Calculations on Pb on the Si site (Pb<sub>Si</sub>) in La<sub>2</sub>AlSi (Pmc2<sub>1</sub>, orthorhombic) (1 of 8 replaced) with DFT (LDA) (remark: doubtful: it includes the strain energy of another functional's geometry) yield a substitution energy of 0.30 eV.
With r2SCAN+D3(BJ), we obtain for a neutral Cu-on-Ru antisite defect (Cu<sub>Ru</sub>) in RuCu<sub>3</sub>Al<sub>4</sub> (P4/mmm, tetragonal) (cell size N<sub>atoms</sub> = 32) a density of states within about 0.4 eV of the Fermi level of 0.269 states/eV per atom.
With DFT (r2SCAN), we obtain for CuAgGeS<sub>3</sub> (P1, triclinic) a formation energy of -0.35 eV/atom.
Calculations on Ba<sub>3</sub>Pd<sub>2</sub>Cu<sub>2</sub>(010) (C2/m, monoclinic) (8.7 Å thick film) with hybrid DFT (HSE06) yield a work function of 2.42 eV.
With HISS, we obtain for N on the O site (N<sub>O</sub>) (site 3 of 3) in BaRu<sub>2</sub>O<sub>8</sub> (P-1, triclinic) (1 of 24 replaced) a net spin moment of the cell of 5 μB and a largest spin moment on one atom of 0.481 μB.
Calculations on a neutral B interstitial defect (B<sub>i</sub>) in MgY<sub>3</sub>Pd<sub>4</sub> (P4/mmm, tetragonal) (32-atom cell, chemical potentials of the pure elements) with PET-MAD-S 1.6 (machine-learned potential) yield a formation energy of 1.15 eV.
With hybrid DFT (HSE06), we obtain for a neutral vacant Ge site (Va<sub>Ge</sub>) (site 5 of 5) in Si<sub>6</sub>CGe<sub>5</sub> (Pm, monoclinic) (cell size N<sub>atoms</sub> = 24) a density of states within about 0.4 eV of the Fermi level of 0.129 states/eV per atom.
With r2SCAN+D3(BJ)-ATM, we obtain for Sr<sub>3</sub>In<sub>4</sub>Al<sub>2</sub>(010) (C2/m, monoclinic) (4.9 Å thick film) a density of states within about 0.2 eV of the Fermi level of 0.510 states/eV per atom.